r2SCAN+rVV10 predicts that Pb2Bi2Se5 in P-3m1 has an E_form of -0.54 eV/atom.

r2SCAN predicts that BiO4P in P21/m has an E_form of -2.09 eV/atom. In experiments on BiO4P (monoclinic, P21/c), the formation enthalpy is -1173 kJ/mol.

r2SCAN predicts that CuUO4 in P21/c has an E_form of -2.41 eV/atom.

r2SCAN predicts that beta-MnS in F-43m has an E_form of -1.12 eV/atom. Measurements on it find a formation enthalpy of -47.6 kcal/mol (β, sphalerite, 298 K).

r2SCAN+U predicts that La2ZnMnO6 in C2/m has an E_form of -2.91 eV/atom.

r2SCAN gives NiSc6Te2 in P-62m an E_form of -0.74 eV/atom.

r2SCAN+rVV10 gives ClIn in Cmcm an E_form of -1.00 eV/atom. In experiments on ClIn (P213), the formation enthalpy is -44.5 kcal/mol (298 K).

r2SCAN+U predicts that CoLa2NiO6 in R-3 has an E_form of -2.53 eV/atom.

r2SCAN predicts that β-O3W in Pbcn has an E_form of -2.31 eV/atom. In experiments on O3W (P21/c), the formation enthalpy is -843.4 kJ/mol, or -2.185 eV/atom.

r2SCAN gives α-B in R-3m an E_form of 0.00 eV/atom. When B (amorphous) is measured, the formation enthalpy is 0.9 kcal/mol (298.15 K, relative to beta crystalline boron).

r2SCAN predicts that Mg2O5W in Cmcm has an E_form of -2.66 eV/atom.

r2SCAN predicts that Gd(OH)2Cl in P21/m has an E_form of -2.27 eV/atom.

r2SCAN+rVV10 predicts that AgBSe2 in C2/c has an E_form of -0.09 eV/atom.

r2SCAN predicts that Ba2BiO6Y in Pn-3 has an E_form of -2.67 eV/atom.

r2SCAN gives CuGaCl4 in P-42c an E_form of -1.11 eV/atom.

r2SCAN predicts that CFe2SiTh in Cmcm has an E_form of -0.43 eV/atom.

r2SCAN gives CeS3Sc in Pnma an E_form of -2.33 eV/atom.

r2SCAN+U predicts that B-phase O2V has an E_form of -2.46 eV/atom. In experiments on O2V (P21/c), the formation enthalpy is -716.1 kJ/mol (298 K).

r2SCAN+U gives Ba3Fe2O5Br2 in I213 an E_form of -2.46 eV/atom.

r2SCAN+rVV10 gives Sr3CaS4 in P4/mmm an E_form of -2.47 eV/atom.

r2SCAN+rVV10 predicts that Cl4GaIn in Pnma has an E_form of -1.31 eV/atom.

r2SCAN+U gives Mg3MnO4 in I4/mmm an E_form of -2.75 eV/atom.

r2SCAN+rVV10 gives BiIn2GaS6 in P21/m an E_form of -0.72 eV/atom.

r2SCAN+U gives ZrWO4 in I41/amd an E_form of -2.87 eV/atom.